DFT results

r²SCAN run on V4WC4 in I4/m, #87 finished: crystallographic density D_x = 8.06 g/cm3, formation energy with respect to competing phases = 75 meV/atom, cohesive energy per atom = 6.84 eV atom⁻¹, electronic density of states at the Fermi level N(E_F) = 0.47 per eV per atom
r²SCAN run on Rb2PbTi2O6 in I4/mmm finished: crystallographic density D_x = 5.54 g/cm3, formation energy with respect to competing phases = 85 meV/atom, cohesive energy per atom = 5.32 eV atom⁻¹
r²SCAN run on Hf5ZrS8 in Pm, #6 finished: crystallographic density D_x = 7.71 g/cm3, electronic density of states at the Fermi level N(E_F) = 0.116 per eV per atom
r²SCAN run on Zr8C5 in R-3m finished: crystallographic density D_x = 6.27 g/cm3, formation energy with respect to competing phases = 26 meV/atom, cohesive energy per atom = 7.26 eV atom⁻¹, electronic density of states at the Fermi level N(E_F) = 0.30 per eV per atom
r²SCAN run on LiMgInTeO6 in R3, #146 finished: crystallographic density D_x = 5.57 g/cm3, cohesive energy per atom = 4.41 eV atom⁻¹
r²SCAN run on Fe2P-type Pt2Ge finished: crystallographic density D_x = 16.55 g/cm3, formation energy with respect to competing phases = 68 meV/atom, cohesive energy per atom = 5.44 eV atom⁻¹, electronic density of states at the Fermi level N(E_F) = 0.19 per eV per atom
r²SCAN run on Ag4Bi2O5 in Pnna finished: crystallographic density D_x = 8.48 g/cm3, formation energy with respect to competing phases = 6 meV/atom, cohesive energy per atom = 3.42 eV atom⁻¹
r²SCAN run on Hf4PbB7 in P-6m2, #187 finished: crystallographic density D_x = 11.56 g/cm3, formation energy with respect to competing phases = 31 meV/atom, cohesive energy per atom = 6.89 eV atom⁻¹, electronic density of states at the Fermi level N(E_F) = 0.17 per eV per atom
r²SCAN run on LiMg4RhF12 in I41md finished: crystallographic density D_x = 3.66 g/cm3, cohesive energy per atom = 4.65 eV atom⁻¹
HSE run on Ti2VO5 in Cmcm, #63 finished: crystallographic density D_x = 4.12 g/cm3, formation energy with respect to competing phases = 37 meV/atom
r²SCAN run on Be3TaN3 in P-6m2, #187 finished: crystallographic density D_x = 7.45 g/cm3, formation energy with respect to competing phases = 98 meV/atom, cohesive energy per atom = 5.98 eV atom⁻¹
r2SCAN+rVV10 run on CuAsS2 in R-3, #148 finished: crystallographic density D_x = 4.18 g/cm3, formation energy with respect to competing phases = 109 meV/atom, cohesive energy per atom = 3.50 eV atom⁻¹
r2SCAN+rVV10 run on Li2SnF6 (lithium hexafluorostannate) in P-31m, #162 finished: crystallographic density D_x = 4.35 g/cm3, formation energy with respect to competing phases = -83 meV/atom, cohesive energy per atom = 4.34 eV atom⁻¹
r²SCAN run on La13Nd6O28 in P-3m1, #164 finished: crystallographic density D_x = 6.80 g/cm3, formation energy with respect to competing phases = 46 meV/atom
r²SCAN run on Zr5Sb4 in P63/mcm, #193 finished: crystallographic density D_x = 7.82 g/cm3, formation energy with respect to competing phases = 49 meV/atom, cohesive energy per atom = 5.07 eV atom⁻¹, electronic density of states at the Fermi level N(E_F) = 0.70 per eV per atom
r2SCAN+rVV10 run on WSi2N4 in R3m, #160 finished: crystallographic density D_x = 6.83 g/cm3, formation energy with respect to competing phases = -75 meV/atom, cohesive energy per atom = 6.47 eV atom⁻¹
r2SCAN+rVV10 run on Rb31Ga(BF4)2Br24Cl6 in Cmm2, #35 finished: crystallographic density D_x = 3.32 g/cm3, formation energy with respect to competing phases = 22 meV/atom, cohesive energy per atom = 3.47 eV atom⁻¹
r²SCAN run on Hf3NbO in Pm-3m, #221 finished: crystallographic density D_x = 12.24 g/cm3, formation energy with respect to competing phases = 80 meV/atom, cohesive energy per atom = 6.81 eV atom⁻¹, electronic density of states at the Fermi level N(E_F) = 0.48 per eV per atom
r2SCAN+rVV10 run on Sr3AlO4F in P4/nmm, #129 finished: crystallographic density D_x = 4.95 g/cm3, formation energy with respect to competing phases = 28 meV/atom, cohesive energy per atom = 5.80 eV atom⁻¹
r²SCAN run on Sc2Hf3Ir3Cu2Sn2Sb3 in R3m finished: crystallographic density D_x = 10.45 g/cm3, formation energy with respect to competing phases = 15 meV/atom, cohesive energy per atom = 5.55 eV atom⁻¹
r2SCAN+U+rVV10 run on Ba11Ti8O26(O2) in Pmmm finished: crystallographic density D_x = 5.76 g/cm3, formation energy with respect to competing phases = 59 meV/atom
r²SCAN run on CeCoC2 in Amm2 finished: crystallographic density D_x = 7.27 g/cm3, formation energy with respect to competing phases = 10 meV/atom, cohesive energy per atom = 6.30 eV atom⁻¹, electronic density of states at the Fermi level N(E_F) = 0.33 per eV per atom
r²SCAN run on LaDy5Al6O18 in Pmc21, #26 finished: crystallographic density D_x = 7.54 g/cm3, formation energy with respect to competing phases = 10 meV/atom
r²SCAN run on BaYSnP3 in C2/m, no spin finished: crystallographic density D_x = 4.38 g/cm3, cohesive energy per atom = 4.30 eV atom⁻¹
r²SCAN run on La17GdO24ICl5 in P1, #1 finished: crystallographic density D_x = 5.46 g/cm3, formation energy with respect to competing phases = 51 meV/atom, cohesive energy per atom = 6.60 eV atom⁻¹
r²SCAN run on Sr5Bi2O2 in P4/mmm finished: crystallographic density D_x = 5.66 g/cm3, cohesive energy per atom = 4.07 eV atom⁻¹
r²SCAN run on Na2BeSiSe4 in I-42m finished: crystallographic density D_x = 3.86 g/cm3, cohesive energy per atom = 3.54 eV atom⁻¹
r²SCAN run on RbAc6P5Te2 in R-3m, #166 finished: crystallographic density D_x = 6.40 g/cm3, formation energy with respect to competing phases = 26 meV/atom, cohesive energy per atom = 4.83 eV atom⁻¹
r²SCAN run on Pd20Sn13 in C2 finished: crystallographic density D_x = 10.51 g/cm3, formation energy with respect to competing phases = 20 meV/atom, cohesive energy per atom = 4.27 eV atom⁻¹, electronic density of states at the Fermi level N(E_F) = 0.33 per eV per atom
optB86b-vdW run on BiTeSe4 in P2/m finished: crystallographic density D_x = 6.56 g/cm3, formation energy with respect to competing phases = 86 meV/atom, electronic density of states at the Fermi level N(E_F) = 0.49 per eV per atom
r²SCAN run on MoB (molybdenum monoboride) in Pnma, #62 finished: crystallographic density D_x = 8.59 g/cm3, formation energy with respect to competing phases = 27 meV/atom, cohesive energy per atom = 6.39 eV atom⁻¹, electronic density of states at the Fermi level N(E_F) = 0.46 per eV per atom; vs expt.: MoB (α, I41/amd): density 8.65 g/cm³
r²SCAN run on Ba3Sr4Ge13 in P21/m finished: crystallographic density D_x = 5.26 g/cm3, cohesive energy per atom = 3.75 eV atom⁻¹, electronic density of states at the Fermi level N(E_F) = 0.17 per eV per atom